DFT results

orthorhombic GeO6Zr2 [Pbcn] by r²SCAN, without spin-orbit coupling, averaged at 300 K, over all directions → mean hole effective mass mh* 2.29 m_0
rhombohedral S3ScSn [R-3] by r²SCAN, without spin-orbit coupling, averaged at 300 K, over all directions → mean hole effective mass mh* 0.99 m_0
cubic O7Y2Zr2 [Fd-3m] by r²SCAN, without spin-orbit coupling, averaged at 300 K, over all directions → mean hole effective mass mh* 1.53 m_0
cubic S8V4Zn [F-43m] by r²SCAN, averaged at 300 K, over all directions → mean hole effective mass mh* 4.48 m_0
double perovskite CoLa2MnO6 [P2_1/c] by r²SCAN+U, averaged at 300 K → mean hole effective mass mh* 1.05 m_0
TlSn2Br5 [I4/mcm] by r²SCAN+rVV10, without spin-orbit coupling, averaged at 300 K → mean hole effective mass mh* 1.60 m_0
monoclinic LiNb3O8 [P2_1/c] by r²SCAN, averaged at 300 K, over all directions → mean hole effective mass mh* 4.91 m_0
NH4GeBO4 [Pna21] by r²SCAN, averaged at 300 K, over all directions → mean hole effective mass mh* 11.02 m_0
Sr2Y3N3H4 [I4/mmm] by r²SCAN, averaged at 300 K, over all directions → mean hole effective mass mh* 0.54 m_0
orthorhombic GeNa2S3 [Cmc2_1] by r²SCAN, averaged at 300 K, over all directions → mean hole effective mass mh* 1.51 m_0
HgCd3As2Br2 [P2/m] by r²SCAN+rVV10, averaged at 300 K → mean hole effective mass mh* 0.43 m_0
orthorhombic As3InSr3 [Pnma] by r²SCAN+rVV10, without spin-orbit coupling, averaged at 300 K → mean hole effective mass mh* 0.52 m_0
rhombohedral Cl3Lu [R-3c] by r²SCAN, averaged at 300 K, over all directions → mean hole effective mass mh* 2.17 m_0
hexagonal SeTeW [P6_3mc] by r²SCAN+rVV10, without spin-orbit coupling, averaged at 300 K, over all directions → mean hole effective mass mh* 0.97 m_0
trigonal ScSe3Sn [P-31m] by r²SCAN+rVV10, without spin-orbit coupling, averaged at 300 K, over all directions → mean hole effective mass mh* 1.00 m_0
tetragonal HfO2 by a calculation of effective masses (r²SCAN on HSE06's structure, without spin-orbit coupling) → mean hole effective mass mh* 1.83 m_0, effective hole mass mh* along the direction of smallest mass 1.82 m_0, mh* along the heaviest direction 1.84 m_0, density of states effective mass of holes mdh 6.88 m_0, VB1–VB2 splitting at the VBM 0.00 eV, smallest energy separation to the next band among states near the valence band maximum 0.00 eV